LDA on PBEsol geometries run on Al (aluminum) [Fm-3m, cubic], randomly placed W atoms on Al sites, concentration of 12.0 per 100 host sites finished: density of states at the Fermi level = 0.43 states/(eV atom)
PBEsol run on NiSi (nickel monosilicide) [Pnma, orthorhombic], randomly placed Sb atoms on Si sites, 3.1 defects per 100 lattice sites, i.e. 6% of the Si sublattice finished: density of states at the Fermi level = 0.29 states/(eV atom)
PBEsol run on Mo (molybdenum) [Im-3m, cubic], randomly placed Zn atoms on Mo sites, concentration of 6.0 per 100 host sites finished: density of states at the Fermi level = 0.59 states/(eV atom)
PBEsol on rescaled r²SCAN geometries run on Os₂Al₃ [I4/mmm, tetragonal], free-standing 1.42 nm thick (001) film, 10-atomic-layer slab, Al-terminated on both sides, unrelaxed spacing of 1.26 Å to the subsurface Os layer finished: density of states at the Fermi level = 0.242 states/(eV atom)
PBEsol run on Ta (tantalum) [Im-3m, cubic], randomly placed Ag atoms on Ta sites, concentration of 6.0 per 100 host sites finished: density of states at the Fermi level = 1.1 states/(eV atom)
LDA on PBEsol geometries run on CoSi₂ (cobalt disilicide) [Fm-3m, cubic], antisite disorder, S = 0.50, where S = 1 is full order and S = 0 a random alloy, magnetic moments started ferromagnetic (remark: the lattice partly rebuilt itself on relaxing; a cell changed shape, which a film might not allow; not fully relaxed) finished: density of states at the Fermi level = 0.43 states/(eV atom), per-atom energy increase over the pristine crystal = 0.315 eV atom⁻¹
PBEsol run on W (tungsten) [Im-3m, cubic], randomly placed Hf atoms on W sites, concentration of 12.0 per 100 host sites finished: density of states at the Fermi level = 0.39 states/(eV atom)
PBEsol on rescaled r²SCAN geometries run on HfN (hafnium nitride) [Fm-3m, cubic], free-standing 2.25 nm thick (100) film, thickness of 10 atomic planes finished: density of states at the Fermi level = 0.297 states/(eV atom)